DFT results

formula & symmetry & functional & a-axis length [Å] & length of lattice vector c [Å] & crystallographic density Dx [g/cm3] & average distance from each atom to its closest neighbor [Å] & min. O–1NN distance [Å] & longest O bond length in the first coordination shell [Å] \\
\hline
rhombohedral Li7NbO6 & R3, no. 146 & DFT-PBEsol & 5.527 & 14.53 & 3.078 & 1.921 & 1.863 & 2.072 \\